Relaxed structures from a DFT study of interstitial H at the Ga core of the 30° Shockley partial in GaSb (F-43m)

They can include metastable forms and reference structures, such as a clean host or a free molecule. Learned potentials proposed many of the starting structures, and made any amorphous part.

The defect in the dipole's cell (Ga288HSb288, charge +1), relaxed in r2SCAN:
577
Lattice="23.1983 -21.2788 1.0439 21.9976 21.2788 -0.9209 0 0 17.3492" pbc="T T T"
Sb 13.52 10.175 -0.387
Ga 31.076 11.066 -0.313
Sb 18.606 6.637 -0.196
Sb 26.127 6.627 -0.166
Ga 21.116 7.512 -0.162
Ga 28.622 7.507 -0.224
Sb 21.088 10.167 -0.174
Sb 28.592 10.157 -0.226
Ga 16.046 11.05 -0.244
Ga 23.595 11.047 -0.169
Sb 16.076 13.716 -0.214
Ga 26.096 14.588 -0.162
Ga 18.671 3.983 -0.127
Ga 26.195 3.976 -0.112
Sb 23.596 13.703 -0.13
Ga 18.601 14.595 -0.138
Sb 26.123 17.243 -0.082
Sb 18.667 17.254 -0.05
Ga 23.819 0.435 0.045
Ga 21.19 18.156 -0.022
Sb 14.019 -0.484 0.149
Ga 16.461 0.448 0.057
Ga 14.037 -3.146 0.305
Sb 34.258 -3.891 0.361
Ga 11.611 -6.829 0.502
Ga 34.196 -6.584 0.534
Sb 11.629 -4.216 0.51
Sb 9.08 -7.583 0.642
Ga 6.611 -3.132 0.774
Ga 36.795 -3.013 0.94
Sb 6.652 -0.454 0.935
Ga 4.216 0.48 1.048
Sb 44.602 -0.457 1.183
Ga 42.129 0.451 1.246
Sb 4.568 3.12 1.306
Sb 36.948 -0.377 1.402
Ga 7.124 3.985 1.376
Sb 7.18 6.647 1.479
Ga 37.321 4.063 1.618
Sb 37.356 6.699 1.656
Ga 9.717 7.492 1.693
Sb 12.36 3.042 1.831
Sb 34.833 3.23 1.821
Ga 32.361 7.565 1.797
Sb 32.342 10.203 1.827
Ga 12.257 11.083 1.753
Ga 14.866 3.972 1.949
Sb 14.813 6.632 1.863
Sb 29.886 6.641 1.936
Sb 17.314 10.174 1.937
Sb 10.368 -0.677 2.005
Ga 29.939 3.987 2.001
Sb 22.373 6.626 2.015
Ga 17.33 7.514 1.957
Ga 24.874 7.506 2.005
Sb 24.843 10.159 1.995
Ga 27.341 11.038 1.951
Ga 19.83 11.052 1.993
Sb 19.845 13.71 2.033
Sb 27.333 13.688 1.986
Ga 32.613 -2.922 2.126
Sb 32.484 -0.317 2.082
Sb 19.94 3.092 2.066
Sb 27.457 3.095 2.061
Ga 22.44 3.973 2.075
Ga 22.356 14.596 2.05
Sb 22.408 17.253 2.139
Ga 24.914 18.152 2.115
Sb 25.12 -0.452 2.205
Ga 20.092 0.444 2.24
Ga 27.606 0.445 2.153
Ga 22.77 -17.265 2.349
Sb 17.607 -0.45 2.287
Ga 12.736 0.435 2.262
Sb 20.266 -18.164 2.381
Sb 22.834 -14.61 2.43
Ga 25.345 -13.728 2.441
Ga 22.827 -6.641 2.439
Sb 22.762 -3.987 2.369
Sb 30.248 -4.003 2.449
Ga 17.751 -3.103 2.394
Ga 25.26 -3.102 2.371
Ga 17.851 -13.706 2.494
Sb 17.853 -11.057 2.52
Sb 25.365 -11.069 2.473
Ga 20.351 -10.176 2.473
Ga 27.88 -10.195 2.519
Sb 20.327 -7.524 2.456
Sb 27.869 -7.534 2.493
Ga 15.314 -6.662 2.536
Sb 15.272 -4.009 2.482
Ga 30.39 -6.668 2.564
Ga 10.338 -3.265 2.616
Ga 34.828 0.714 2.646
Sb 32.941 -11.104 2.685
Ga 12.85 -10.221 2.661
Sb 12.835 -7.58 2.694
Sb 35.492 -7.51 2.731
Ga 7.827 -6.715 2.828
Sb 7.843 -4.072 2.888
Ga 38.025 -6.66 2.993
Ga 8.113 0.45 2.994
Sb 38.082 -3.996 3.075
Ga 40.633 -3.119 3.171
Sb 3.053 -0.459 3.221
Ga 0.582 0.456 3.287
Sb 40.899 -0.466 3.402
Ga 38.437 0.408 3.501
Sb 8.433 3.066 3.531
H 33.734 -3.373 3.609
Sb 38.543 3.095 3.73
Ga 36.113 7.561 3.846
Ga 10.999 3.879 3.924
Sb 10.996 6.571 3.895
Ga 33.629 4.175 3.985
Sb 33.59 6.78 3.979
Ga 13.516 7.493 4.005
Sb 13.52 10.174 3.953
Ga 31.094 11.054 4.021
Sb 18.598 6.629 4.143
Ga 28.632 7.521 4.11
Sb 28.598 10.17 4.109
Ga 16.044 11.053 4.095
Sb 16.071 13.721 4.131
Sb 16.15 3.088 4.161
Sb 31.207 3.104 4.156
Ga 18.664 3.973 4.214
Ga 26.198 3.974 4.226
Sb 26.139 6.628 4.169
Ga 21.109 7.509 4.176
Sb 21.088 10.165 4.162
Ga 23.595 11.05 4.168
Sb 23.606 13.707 4.205
Ga 18.595 14.597 4.207
Ga 26.11 14.595 4.173
Ga 31.25 0.426 4.313
Sb 23.709 3.089 4.254
Sb 18.649 17.255 4.304
Sb 26.16 17.253 4.251
Ga 21.169 18.154 4.322
Sb 21.389 -0.45 4.394
Sb 28.787 -0.442 4.383
Ga 16.291 0.444 4.426
Ga 23.872 0.44 4.369
Sb 24.001 -18.16 4.511
Ga 26.523 -17.263 4.527
Ga 21.503 -3.101 4.527
Sb 13.791 -0.478 4.544
Ga 19.029 -17.267 4.57
Sb 19.085 -14.611 4.643
Sb 26.594 -14.607 4.614
Ga 21.586 -13.723 4.607
Sb 21.598 -11.066 4.639
Ga 24.104 -10.184 4.638
Sb 24.085 -7.528 4.618
Ga 26.594 -6.653 4.648
Ga 19.075 -6.645 4.626
Sb 19.015 -3.993 4.561
Sb 26.531 -3.997 4.565
Ga 14.009 -3.127 4.645
Ga 29.025 -3.077 4.618
Ga 29.118 -13.733 4.681
Sb 29.151 -11.068 4.704
Ga 16.605 -10.181 4.701
Sb 16.582 -7.533 4.69
Sb 14.12 -11.086 4.795
Ga 31.678 -10.199 4.827
Sb 31.682 -7.517 4.775
Ga 11.548 -6.653 4.848
Ga 34.233 -6.708 4.901
Sb 11.523 -3.983 4.862
Sb 9.073 -7.577 4.979
Sb 34.443 -4.033 5.131
Ga 6.671 -3.144 5.105
Sb 6.918 -0.478 5.211
Ga 34.901 0.697 5.159
Ga 36.981 -3.059 5.307
Ga 4.419 0.452 5.338
Sb 44.516 -0.457 5.556
Ga 42.041 0.453 5.638
Sb 4.596 3.109 5.633
Sb 37.198 -0.436 5.695
Ga 7.138 3.976 5.695
Sb 7.19 6.641 5.805
Ga 37.348 4.061 5.918
Sb 37.365 6.698 5.991
Ga 9.722 7.49 6.024
Sb 34.877 3.194 6.07
Ga 12.264 11.057 6.109
Sb 12.321 3.024 6.188
Sb 14.799 6.616 6.207
Ga 32.353 7.576 6.182
Sb 32.34 10.211 6.186
Ga 14.846 3.949 6.293
Ga 29.931 3.992 6.303
Sb 22.375 6.626 6.35
Sb 29.879 6.644 6.274
Ga 17.32 7.503 6.295
Ga 24.876 7.505 6.337
Sb 17.311 10.165 6.273
Sb 24.841 10.157 6.331
Ga 19.829 11.045 6.328
Ga 27.339 11.034 6.29
Sb 27.327 13.683 6.331
Sb 32.746 -0.368 6.398
Sb 19.945 3.092 6.401
Sb 27.451 3.094 6.403
Ga 22.444 3.974 6.412
Sb 19.85 13.703 6.367
Ga 22.361 14.595 6.383
Ga 24.923 18.157 6.438
Ga 20.119 0.444 6.536
Sb 22.417 17.252 6.466
Sb 17.642 -0.456 6.557
Sb 25.087 -0.456 6.573
Ga 27.56 0.443 6.55
Sb 20.251 -18.162 6.726
Ga 22.76 -17.263 6.692
Sb 22.759 -3.99 6.711
Ga 17.753 -3.108 6.718
Ga 25.256 -3.106 6.714
Sb 22.828 -14.608 6.77
Ga 17.857 -13.705 6.827
Ga 25.338 -13.719 6.782
Sb 25.367 -11.061 6.811
Ga 20.352 -10.176 6.814
Sb 20.324 -7.524 6.799
Sb 27.88 -7.521 6.831
Ga 22.824 -6.643 6.781
Sb 15.275 -4.013 6.801
Sb 30.357 -3.968 6.805
Ga 12.568 0.419 6.763
Sb 17.854 -11.056 6.861
Ga 27.884 -10.184 6.861
Ga 15.32 -6.666 6.861
Ga 30.399 -6.635 6.919
Ga 32.841 -2.979 6.942
Sb 32.942 -11.108 7.025
Ga 12.85 -10.224 6.962
Sb 12.839 -7.585 6.958
Sb 35.494 -7.543 7.127
Ga 10.307 -3.261 7.14
Ga 7.821 -6.726 7.172
Ga 38.023 -6.667 7.347
Sb 7.819 -4.087 7.262
Sb 38.11 -4.003 7.503
Ga 40.64 -3.111 7.546
Sb 3.11 -0.452 7.481
Ga 7.939 0.476 7.5
Ga 0.636 0.458 7.566
Sb 10.29 -0.669 7.752
Sb 40.779 -0.447 7.802
Sb 8.394 3.088 7.888
Ga 38.297 0.496 7.953
Sb 38.517 3.151 8.087
Sb 10.985 6.576 8.238
Ga 36.11 7.566 8.18
Ga 10.976 3.89 8.274
Ga 33.642 4.008 8.293
Sb 33.627 6.664 8.301
Sb 13.525 10.162 8.304
Ga 13.512 7.486 8.35
Sb 28.592 10.157 8.448
Ga 16.049 11.043 8.434
Ga 31.075 11.066 8.361
Ga 31.393 0.481 8.55
Sb 16.168 3.086 8.496
Sb 31.174 3.123 8.477
Ga 18.67 3.984 8.548
Sb 18.605 6.637 8.479
Sb 26.127 6.626 8.509
Ga 21.115 7.512 8.512
Ga 28.621 7.507 8.451
Sb 21.087 10.167 8.501
Ga 23.594 11.047 8.505
Sb 16.081 13.708 8.472
Sb 23.595 13.703 8.546
Ga 18.605 14.592 8.54
Ga 26.095 14.589 8.512
Sb 23.704 3.086 8.594
Ga 26.195 3.976 8.566
Sb 18.686 17.249 8.644
Sb 26.122 17.244 8.593
Sb 21.334 -0.45 8.744
Sb 28.904 -0.444 8.682
Ga 16.46 0.449 8.731
Ga 23.82 0.435 8.722
Ga 21.202 18.156 8.66
Sb 24.013 -18.16 8.84
Sb 14.018 -0.484 8.823
Ga 19.026 -17.263 8.918
Ga 26.534 -17.265 8.852
Sb 26.601 -14.608 8.942
Ga 21.583 -13.722 8.948
Sb 18.999 -3.989 8.9
Sb 26.544 -3.987 8.898
Ga 21.49 -3.101 8.865
Ga 29.05 -3.092 8.938
Sb 19.081 -14.607 8.985
Ga 29.127 -13.74 9.012
Sb 21.602 -11.065 8.977
Sb 29.156 -11.072 9.039
Ga 16.593 -10.185 9.038
Ga 24.107 -10.181 8.977
Sb 16.566 -7.534 9.03
Sb 24.092 -7.525 8.955
Ga 19.059 -6.643 8.965
Ga 26.601 -6.644 8.983
Ga 14.035 -3.146 8.978
Sb 14.096 -11.065 9.132
Sb 31.689 -7.51 9.114
Sb 34.237 -3.882 9.14
Ga 31.679 -10.19 9.165
Ga 11.61 -6.829 9.176
Ga 34.205 -6.574 9.227
Sb 11.628 -4.216 9.184
Sb 9.079 -7.582 9.316
Ga 6.611 -3.132 9.449
Ga 36.788 -3.025 9.627
Sb 6.652 -0.454 9.61
Ga 4.216 0.48 9.723
Sb 44.603 -0.456 9.86
Ga 42.13 0.451 9.927
Sb 4.568 3.121 9.981
Sb 36.942 -0.382 10.083
Ga 7.123 3.986 10.051
Sb 7.18 6.648 10.155
Ga 37.319 4.061 10.297
Sb 37.356 6.697 10.332
Ga 9.716 7.494 10.368
Ga 12.256 11.09 10.434
Sb 12.36 3.042 10.507
Sb 34.834 3.224 10.496
Sb 14.814 6.628 10.543
Ga 32.361 7.564 10.469
Sb 32.342 10.202 10.499
Ga 14.867 3.969 10.626
Sb 29.886 6.638 10.607
Ga 17.331 7.513 10.634
Sb 17.316 10.172 10.617
Ga 27.34 11.04 10.624
Sb 10.368 -0.677 10.679
Sb 19.939 3.092 10.74
Sb 27.459 3.092 10.734
Ga 22.439 3.974 10.749
Ga 29.942 3.984 10.672
Sb 22.372 6.626 10.689
Ga 24.872 7.507 10.678
Sb 24.842 10.159 10.669
Ga 19.831 11.051 10.669
Sb 19.846 13.708 10.712
Sb 27.333 13.69 10.66
Ga 22.357 14.596 10.727
Sb 32.522 -0.432 10.795
Ga 27.613 0.44 10.835
Sb 22.414 17.252 10.821
Ga 24.918 18.152 10.793
Sb 25.124 -0.453 10.879
Ga 12.736 0.435 10.937
Ga 20.091 0.444 10.913
Ga 22.771 -17.264 11.025
Sb 22.763 -3.987 11.041
Ga 25.262 -3.103 11.044
Sb 17.606 -0.45 10.961
Sb 20.267 -18.163 11.059
Sb 22.834 -14.61 11.105
Ga 25.345 -13.726 11.116
Sb 25.367 -11.068 11.147
Ga 20.351 -10.176 11.147
Sb 20.326 -7.524 11.13
Ga 22.826 -6.641 11.113
Sb 30.346 -3.98 11.144
Ga 17.749 -3.103 11.067
Ga 17.85 -13.706 11.169
Sb 17.853 -11.058 11.195
Ga 27.881 -10.19 11.195
Sb 27.873 -7.53 11.167
Ga 15.314 -6.662 11.21
Sb 15.27 -4.009 11.156
Ga 32.851 -3.046 11.218
Ga 12.85 -10.221 11.335
Ga 30.385 -6.64 11.251
Ga 10.338 -3.265 11.29
Ga 34.811 0.713 11.327
Sb 32.942 -11.103 11.363
Sb 12.835 -7.58 11.368
Sb 35.481 -7.506 11.426
Ga 7.827 -6.715 11.502
Sb 7.843 -4.072 11.563
Ga 38.014 -6.656 11.666
Ga 8.113 0.45 11.669
Sb 38.073 -3.994 11.762
Ga 40.624 -3.123 11.852
Sb 3.054 -0.459 11.897
Ga 0.583 0.457 11.964
Sb 40.894 -0.469 12.078
Ga 38.43 0.4 12.181
Sb 8.433 3.066 12.205
Sb 38.542 3.09 12.408
Ga 36.112 7.562 12.52
Ga 10.999 3.88 12.599
Sb 10.996 6.571 12.569
Sb 13.519 10.176 12.63
Ga 33.625 4.177 12.655
Sb 33.59 6.782 12.651
Ga 13.515 7.496 12.682
Ga 31.095 11.054 12.695
Sb 16.151 3.087 12.837
Sb 31.206 3.1 12.823
Sb 18.599 6.629 12.819
Sb 26.139 6.629 12.842
Ga 28.63 7.525 12.778
Sb 21.089 10.164 12.839
Sb 28.597 10.173 12.781
Ga 23.596 11.049 12.843
Ga 16.041 11.059 12.771
Sb 16.063 13.726 12.806
Ga 26.111 14.594 12.849
Sb 23.708 3.09 12.926
Ga 18.664 3.973 12.89
Ga 26.197 3.975 12.896
Ga 21.11 7.508 12.852
Sb 23.607 13.706 12.881
Ga 18.589 14.597 12.882
Sb 26.163 17.253 12.928
Ga 23.87 0.441 13.039
Ga 31.267 0.421 12.965
Sb 18.644 17.255 12.981
Ga 21.165 18.154 12.999
Sb 28.8 -0.451 13.055
Sb 21.387 -0.45 13.066
Ga 16.291 0.443 13.102
Sb 24.002 -18.159 13.187
Ga 19.025 -17.268 13.246
Ga 26.523 -17.262 13.202
Sb 19.012 -3.993 13.233
Sb 26.532 -3.996 13.234
Ga 21.499 -3.101 13.197
Sb 13.791 -0.479 13.219
Sb 19.085 -14.612 13.318
Sb 26.595 -14.605 13.289
Ga 21.585 -13.724 13.282
Sb 21.598 -11.067 13.313
Ga 24.103 -10.185 13.312
Sb 24.083 -7.529 13.292
Ga 26.591 -6.651 13.317
Ga 19.074 -6.645 13.3
Ga 14.009 -3.127 13.32
Ga 29.034 -3.095 13.267
Ga 29.119 -13.728 13.356
Sb 29.155 -11.063 13.377
Ga 16.605 -10.181 13.375
Sb 16.582 -7.533 13.364
Sb 31.696 -7.505 13.441
Sb 34.252 -3.881 13.433
Sb 14.12 -11.085 13.469
Ga 31.679 -10.184 13.501
Ga 11.548 -6.653 13.522
Ga 34.214 -6.569 13.549
Sb 11.523 -3.983 13.536
Sb 9.074 -7.577 13.653
Ga 6.674 -3.145 13.781
Ga 34.902 0.709 13.838
Ga 36.821 -3.073 13.931
Sb 6.919 -0.478 13.886
Ga 4.42 0.452 14.013
Sb 44.515 -0.457 14.23
Ga 42.039 0.452 14.31
Sb 4.597 3.11 14.308
Sb 37.182 -0.456 14.363
Ga 7.139 3.978 14.369
Sb 7.191 6.643 14.478
Ga 37.346 4.066 14.59
Sb 34.875 3.204 14.743
Sb 37.365 6.701 14.665
Ga 9.723 7.494 14.698
Ga 12.255 11.092 14.769
Sb 12.321 3.024 14.863
Sb 14.8 6.616 14.882
Sb 29.876 6.655 14.942
Ga 32.354 7.578 14.854
Sb 17.31 10.167 14.947
Sb 32.34 10.213 14.86
Ga 14.846 3.949 14.969
Ga 29.924 4.007 14.956
Sb 22.376 6.626 15.025
Ga 17.32 7.505 14.97
Ga 24.877 7.505 15.011
Sb 24.842 10.156 15.006
Ga 19.829 11.045 15.004
Ga 27.341 11.033 14.965
Sb 19.849 13.704 15.04
Sb 27.328 13.682 15.006
Sb 32.741 -0.365 15.066
Sb 19.946 3.092 15.076
Sb 27.449 3.096 15.072
Ga 22.445 3.973 15.086
Ga 22.36 14.595 15.057
Sb 22.417 17.252 15.14
Ga 24.923 18.157 15.113
Sb 17.642 -0.456 15.232
Sb 25.084 -0.454 15.243
Ga 20.119 0.443 15.209
Ga 27.557 0.444 15.206
Sb 20.251 -18.163 15.4
Ga 22.759 -17.263 15.367
Sb 22.828 -14.608 15.444
Sb 22.751 -3.99 15.381
Ga 17.754 -3.108 15.393
Ga 25.244 -3.104 15.372
Ga 12.568 0.419 15.438
Ga 17.857 -13.703 15.501
Ga 25.338 -13.718 15.456
Sb 17.854 -11.055 15.535
Sb 25.367 -11.061 15.484
Ga 20.352 -10.175 15.488
Ga 27.884 -10.182 15.533
Sb 20.324 -7.524 15.474
Sb 27.879 -7.52 15.5
Ga 15.321 -6.665 15.535
Ga 22.823 -6.643 15.454
Sb 15.275 -4.013 15.476
Sb 30.359 -3.96 15.466
Ga 32.864 -3 15.481
Ga 12.85 -10.222 15.636
Sb 12.839 -7.583 15.633
Ga 30.395 -6.626 15.572
Sb 32.943 -11.104 15.695
Sb 35.475 -7.505 15.759
Ga 7.822 -6.727 15.847
Ga 10.309 -3.261 15.816
Sb 7.821 -4.088 15.937
Ga 38.005 -6.651 16.016
Sb 38.05 -3.986 16.124
Ga 40.597 -3.111 16.202
Sb 3.11 -0.452 16.156
Ga 0.636 0.458 16.239
Ga 7.94 0.477 16.175
Sb 10.291 -0.669 16.428
Sb 40.773 -0.448 16.473
Ga 38.291 0.494 16.606
Sb 8.394 3.089 16.562
Sb 38.514 3.15 16.756
Ga 10.977 3.891 16.948
Sb 10.985 6.578 16.91
Ga 36.111 7.569 16.854
Ga 33.642 4.014 16.964
Sb 33.627 6.67 16.977
Ga 13.51 7.496 17.019
Sb 31.162 3.162 17.137
Ga 31.361 0.532 17.162
Sb 16.169 3.086 17.171
Sb 28.892 -0.435 17.346
Sb 23.704 3.086 17.268
Sb 21.333 -0.45 17.419
Sb 24.013 -18.16 17.514
Ga 26.534 -17.265 17.527
Ga 21.49 -3.101 17.54
Ga 19.023 -17.263 17.59
Sb 26.6 -14.608 17.616
Ga 21.582 -13.722 17.622
Sb 24.091 -7.526 17.629
Ga 19.06 -6.643 17.64
Sb 18.999 -3.989 17.575
Sb 26.516 -3.989 17.56
Ga 29.009 -3.086 17.565
Sb 19.08 -14.607 17.659
Ga 29.126 -13.74 17.685
Sb 21.601 -11.066 17.651
Sb 29.154 -11.072 17.711
Ga 16.594 -10.184 17.713
Ga 24.107 -10.183 17.65
Sb 16.566 -7.533 17.705
Ga 26.601 -6.647 17.652
Sb 14.096 -11.062 17.807
Ga 31.678 -10.195 17.835
Sb 31.683 -7.513 17.77
